* a Si dangling bond (backed by two Si and one O) with B in place of the Si near the interface of SiO2 on Si0.75Ge0.25(001) strained to Si, 0.8 Å into the Si0.75Ge0.25 from interface 2: hybrid DFT (HSE06) (remark: one site in one model; not checked against measurements) passivation reaction energy (negative if exothermic) exchanging atoms with α-rhombohedral B and Si (Fermi level at mid-gap of Si0.75Ge0.25) -0.49 eV